Compound; Space group; Case; Theory; Remark; Result
an isolated pair of neutral Sb and I atoms; -; lowest electronic state found, head-on collision, by centre-of-mass energy; scalar-relativistic Hartree-Fock; not checked against measurements; "minimum internuclear distance at a collision energy of 1000 eV 0.748 Å; minimum internuclear distance at a collision energy of 3000 eV 0.535 Å"
clean Si(100) surface with the p(2×2) buckled-dimer reconstruction; -; one impact of a neutral 50 eV Ar atom, incident at 75° from the normal, on a line that passes 0.90 Å from Si at the top and 1.96 Å from Si 0.7 Å below the top, slab at 0 K, depths below the host's highest atom, negative above it; r2SCAN molecular dynamics; one trajectory, not a mean; projectile depth after 112.8 fs -3.07 Å
the reaction CHCHO* → C2H2* + O* on Rh(211); -; -; optB88-vdW//rev-vdW-DF2; not checked against measurements; ΔE of reaction with adsorbates at infinite separation -0.42 eV
reaction OCH2CF3(g) + e⁻ → CF3CHO⁻(g) + H(g); -; parent molecule: 2,2,2-trifluoroethoxyl radical; r2SCAN-D4//ωB97X-D3(BJ); not checked against measurements; thermochemical threshold at 0 K 0.51 eV
CH3OH(ads) → CH3O(ads) + H(ads) on Si-terminated IrSi(011) (axes b < a < c); -; -; r2SCAN+rVV10//rev-vdW-DF2; not checked against measurements; ΔE of reaction with adsorbates at infinite separation -0.89 eV
D022 Al3Ti; -; TiAl3 prototype, Pearson symbol tI8; PBEsol + Boltzmann transport; the same calculation in r2SCAN missed its lab check; "electron-phonon resistivity at 373 K along [100] 12.7 micro-ohm cm; c-axis phonon-limited resistivity at 373 K 13.7 micro-ohm cm; orientationally averaged phonon-limited resistivity at 373 K 13.0 micro-ohm cm"
a-HfO2 with an OH site density of 6.7 sites/nm²; -; "reaction C3H9OSi* + H* → C3H10OSi at a full inhibitor layer of chlorotrimethylsilane (bound by SiMe3Cl + H* → SiC3H9* + HCl; 2.5 per nm²), surface cell area 1.19 nm²"; transition-state theory on optB88-vdW//r2SCAN+rVV10; "r2SCAN+rVV10 missed its lab check on layers' densities and losses; one patch of a glass that a learned potential made"; "base-10 logarithm of the per-site net rate in s⁻¹ at 150 °C, assuming no competing reactions -7.5; base-10 logarithm of the per-site net rate in s⁻¹ at 250 °C, assuming no competing reactions -2.6; base-10 logarithm of the per-site net rate in s⁻¹ at 350 °C, assuming no competing reactions 0.7; base-10 logarithm of the per-site net rate in s⁻¹ at 450 °C, assuming no competing reactions 3.1"
amorphous 4:2:3 indium-gallium-zinc oxide; -; "In atom (bonded to 6 O; to 4 O without the defect; 2.76 Å from the defect) at interstitial H (charge +1; as a hydroxyl; nearest metals Zn at 2.4 Å, Zn at 2.5 Å, Zn at 2.6 Å, In at 2.8 Å and In at 3.6 Å)"; HSE06 on r2SCAN geometries; "such values missed their lab check, which had only other elements; a learned potential made the glass; includes a lasting rearrangement of the glass"; QCC C_Q for In-115 -215 MHz
SiHCl3 on clean β-Ga2O3(010); -; coverage 0.73 per nm², reacted: split into SiHCl2 (on Ga and O) and Cl (on Ga), 1 Si-Cl bond opened; ωB97M-V//r2SCAN+rVV10; "not checked against measurements; the surface is metastable, as it has a lower form; other products may be lower"; adsorption energy of the reacted state relative to the gas-phase molecule (negative if exothermic) -3.42 eV
an interstitial H2 molecule in amorphous In2O3; -; mean over sites beside voids; HSE06 + transition-state theory with r2SCAN prefactors; "a learned potential made the glass; not checked against measurements"; "lg of the lowest-barrier H2 hop rate in s⁻¹ at 100 °C and charge 0 1.6; lg of the lowest-barrier H2 hop rate in s⁻¹ at 250 °C and charge 0 4.7; lg of the lowest-barrier H2 hop rate in s⁻¹ at 400 °C and charge 0 6.5"
lone Cu adatom on Cu(110) strained biaxially by −3%; -; -; r2SCAN+rVV10; not checked against measurements; "Ea for hopping along the fast-diffusion direction 0.248 eV; hopping diffusion barrier E_hop along the next-easiest direction after the easiest 1.207 eV"
a-In-Ga-O (cation ratio In:Ga = 3:1); -; "In atom (with a share of the trapped electrons; neighbours O at 2.10, 2.14 and 2.19 Å; nearest metal Ga at 2.64 Å; 2.02 Å from the defect) at an O vacancy (charge 0; the missing O was bonded to 1 In and 2 Ga; nearest metals Ga at 2.0 Å, In at 2.0 Å, Ga at 2.7 Å, Ga at 3.2 Å and In at 3.5 Å)"; HSE06 ΔSCF on r2SCAN geometries; "not checked against measurements; a learned potential made the glass"; indium 3d core-level binding energy minus its mean value in the film without defects -0.59 eV
RuO4 adsorbed on bare InP(110); -; coverage 0.68 per nm², intact; r2SCAN+rVV10; "partly dissociated, with a bond stretched by over 18%; at best metastable, as a reacted form is lower in r2SCAN+rVV10"; "E_def(surface) 0.74 eV; molecular deformation energy on adsorption 8.33 eV; interaction energy of the deformed adsorbate and surface -11.78 eV; nonlocal dispersion contribution to the adsorption energy -0.34 eV; zero-point vibrational energy difference upon adsorption 0.01 eV; largest harmonic wavenumber of the adsorbed species 896 cm⁻¹"
Ni; Fm-3m; solute Cd on the (111) surface, unreconstructed, with the A step (close-packed, with a square microfacet), on the vicinal (557) surface with terraces 12.0 Å wide, one Cd per 7.3 Å of step, with Cd attached to the step as an adatom; RPBE on rescaled PBEsol geometries; -; magnetic moment on the Cd atom 0.0 μ_B
4H-SiC; P63mc, hexagonal; substitutional Mg on the C site (Mg_C), 4H polytype, Mg displaced from the quasi-cubic C site into a vacancy-interstitial-like configuration, q = +4, defect density 1e20 cm^-3, without phonon-carrier scattering; HSE06 (partly with r2SCAN force constants) + T-matrix and Boltzmann transport; "the same calculation in r2SCAN missed its lab check on dopants that give free carriers; the defect's scattering is probably a little low; from a small supercell, whose images affect the defect strongly; rough, as an atom is too loosely held to be harmonic"; "mean phonon-defect scattering rate τ⁻¹ at a frequency of 2 THz 4.4 ns⁻¹; mean phonon-defect scattering rate τ⁻¹ at a frequency of 3 THz 13 ns⁻¹; mean phonon-defect scattering rate τ⁻¹ at a frequency of 4 THz 13 ns⁻¹; mean phonon-defect scattering rate τ⁻¹ at a frequency of 6 THz 150 ns⁻¹; mean phonon-defect scattering rate τ⁻¹ at a frequency of 8 THz 190 ns⁻¹; mean phonon-defect scattering rate τ⁻¹ at a frequency of 12 THz 210 ns⁻¹"
NH2 on the Ti-ended clean TiN(111) slab; -; adsorbed without dissociation, 1.08/nm²; rev-vdW-DF2; the same calculation in r2SCAN+rVV10 missed its lab check; adsorption energy, negative when adsorption is favourable -4.51 eV
amorphous InGaZnO4 (cooled at 270 K/ps); -; "Zn atom (neighbours O at 1.92, 1.97, 1.99 and 2.03 Å; nearest metal Zn at 2.96 Å), defect-free, quenched sample 3"; r2SCAN; "not checked against measurements; a learned potential made the glass"; Zn 1s binding energy shift without final-state effects, relative to the Zn average in the defect-free film 0.00 eV
an isolated pair of neutral Li and In atoms; -; lowest electronic state found, head-on collision, by centre-of-mass energy; scalar-relativistic MP2; not checked against measurements; "minimum internuclear distance at a collision energy of 1000 eV 0.3301 Å; minimum internuclear distance at a collision energy of 3000 eV 0.1976 Å"
Hf2Si2O5N2 glass; -; reaction Si-N + NH3 → Si-NH2 + H-N of one molecule with one Si-N bond, a single 1.72 Å bond taken as typical, Si under attack has 2 Si–O and 2 Si–N bonds, leaving N bridges 3 Si with angles of 109° and 128° to the attacked bond; r2SCAN on r2SCAN+rVV10 geometries; "the same calculation in r2SCAN+rVV10 missed its lab check on reaction energies; a learned potential made the glass; other bonds change too; the search is unsure in glasses with a metal; the attacked bond doesn't fully break"; ΔEr with respect to the isolated gas molecule and the empty glass host (exothermic if < 0) 1.72 eV
amorphous 5:1:6 indium-gallium-zinc oxide; -; "O atom (bonded to 1 Ga and 3 Zn; 3.06 Å from the defect) at interstitial H (charge -1; as H on metal; nearest metals Ga at 1.6 Å, Ga at 2.4 Å, Zn at 2.4 Å, Zn at 2.9 Å and In at 3.2 Å)"; LAK on r2SCAN geometries; "such values missed their lab check; a learned potential made the glass; usually not the lowest form at this charge"; electric quadrupole coupling constant C_Q of the O-17 nucleus -2.21 MHz
HfF4(100) surface; -; reaction Hf* + 4 F* + 4 HCl(g) → Hf vacancy + HfCl4(g) + 4 HF(g) at a top Hf atom (originally bonded to 6 F), 1.52 nm² supercell; HSE06-D3(BJ)//r2SCAN+rVV10; r2SCAN+rVV10 missed its lab check on which materials etch; overall reaction energy, normalized per atom removed 3.72 eV
amorphous 1:2:1 indium-gallium-zinc oxide; -; "O atom (bonded to 1 In, 1 Ga and 2 Zn; 3.85 Å from the defect) at interstitial H (charge +1; as a hydroxyl; nearest metals Zn at 2.5 Å, Zn at 2.5 Å, Zn at 2.5 Å, Ga at 3.2 Å and Ga at 3.2 Å)"; HSE06 on r2SCAN geometries; "such values missed their lab check; a learned potential made the glass"; electric quadrupole coupling constant C_Q of the O-17 nucleus 2.77 MHz
hydroxylated monoclinic ZrO2(-111) with 4.5 bridging OH nm⁻²; -; reaction SiMe2(NMe2)2 → SiMe2(NMe2)* + NMe2* (SiMe2(NMe2)2 = bis(dimethylamino)dimethylsilane), surface cell area 1.33 nm²; HSE06-D3(BJ)//r2SCAN+rVV10; not checked against measurements; reaction energy from the separated reactants to the adsorbed products, with the surface annealed -1.42 eV
carbon-bridged OSG (SiCOH) with bridging CH2:O = 1:3 (model Si32C16O48H32); -; reaction Si-C + H2O → Si-OH + H-C of one molecule with one Si-C bond, attack on Si bonded to 3 O and 1 C, cleaving one 1.86 Å bond to C that carries 2 H and 2 Si, at 110°, 110° and 112° to that bond, site chosen for low TS energy; r2SCAN on r2SCAN+rVV10 geometries; "barely checked against measurements; the glass is a bond-switching model; probably about 0.2 eV too low, to judge by coupled cluster on molecules"; "transition-state energy relative to the gas-phase molecule and pristine glass 1.65 eV; barrier to reaction from the molecule's energetically most favourable state beside the bond 2.02 eV"
gas-phase ligand-exchange reaction GaF3 + SiH2Cl2 → GaHF2 + SiHCl2F; -; -; transition-state theory with Eckart tunneling on PW6B95-D3(BJ)//ωB97X-D3(BJ); not checked against measurements; "log10 of the high-pressure-limit rate constant (cm³ molecule⁻¹ s⁻¹) at 100 °C -15.0; log10 of the high-pressure-limit rate constant (cm³ molecule⁻¹ s⁻¹) at 200 °C -14.9; log10 of the high-pressure-limit rate constant (cm³ molecule⁻¹ s⁻¹) at 300 °C -14.8; log10 of the high-pressure-limit rate constant (cm³ molecule⁻¹ s⁻¹) at 400 °C -14.7"
an N vacancy in a stack of amorphous HfO2 between TiN(111) electrodes with 5.2 more O per nm²; -; 1.1 Å inside the electrode from interface 1, at a site bonded to 6 Ti, 8.6×10¹³ per cm²; r2SCAN; "one site in one model; includes a wider rearrangement of the stack; the oxide holds a little charge at the Fermi level; only its sign was checked against measurements"; ΔSBH for electrons (positive = increase in effective work function) -0.02 eV
the gas-phase reaction Rh(EtCp)(chd) → Rh(chd) + EtCp; -; chd: 1,3-cyclohexadiene; r2SCAN-D4//PBE0-D3(BJ); "not checked against measurements; a structure keeps a stray imaginary mode"; ΔrH(298 K) 436.9 kJ mol⁻¹
CoAl; Pm-3m, cubic; freestanding 2.96 nm (100) film, 21-atomic-layer slab, Al termination on both surfaces, 300 K, current ∥ [010]; r2SCAN on rescaled PBEsol geometries; "not checked against measurements; a lower magnetic state may have been missed"; "ballistic conductance per unit width G/W 17.5 G₀/nm; area-normalized ballistic conductance 0.458 ×10¹⁵ S/m²; specific ballistic conductance (G/A) divided by its bulk value 1.10; electrical conductivity normalized to the bulk value for the same constant relaxation time 1.12; relative contribution of the majority spin channel to the total ballistic conductance 70 %"
aqueous silicon oxynitride etch step in which water breaks the Si-O bond of the model cluster Si(NH2)(OH)2-OSiH3 with the help of H3PO4; -; 3 additional explicit water molecules, 1 M etchant, associative mechanism; r2SCAN-D4/SMD//B3LYP-D4; this method missed its lab check; product-complex free energy at 25 °C, referenced to the free reactants 8.4 kJ mol⁻¹
clean W(110); -; "reaction Hf(MeCp)2Me(OMe) → Hf(MeCp)2(OMe)* + Me* (Hf(MeCp)2Me(OMe) = methoxo(methyl)bis(methylcyclopentadienyl)hafnium) at a full inhibitor layer of 3-hexyne (bound by hexyne → C6H9* + ½ H2; 3.4 per nm²), surface cell area 1.48 nm²"; rev-vdW-DF2//r2SCAN+rVV10; not checked against measurements; "apparent activation energy relative to the separated reactants 2.41 eV; activation barrier relative to the adsorbed state 3.04 eV; ΔETS = ETS(with inhibitor) − ETS(without inhibitor), best site on each surface 4.95 eV"
Sr-doped polar orthorhombic HfO2 (Pca2₁) with Sr on 3.12% of cation sites and charge-compensating vacancies on 1.56% of O sites; -; (001) epitaxial film, 0% biaxial strain, alloy modeled by one Hf31SrO63 SQS; r2SCAN+rVV10; not checked against measurements; "a 5.243 Å; b-axis length 5.022 Å; c 5.067 Å"
amorphous 10:1:1 indium-gallium-zinc oxide; -; "O atom (bonded to 3 In; 2.76 Å from the defect) at interstitial H (charge -1; as a hydroxyl; nearest metals In at 2.4 Å, In at 2.5 Å, In at 2.6 Å, In at 2.7 Å and In at 2.9 Å)"; LAK on r2SCAN geometries; "such values missed their lab check; a learned potential made the glass; the structure isn't a minimum in HSE06; it may ionize in a larger cell; metals trap two of the electrons, and in HSE06 such forms are almost never as stable as charge +1; includes a lasting rearrangement of the glass"; electric quadrupole coupling constant C_Q of the O-17 nucleus 5.21 MHz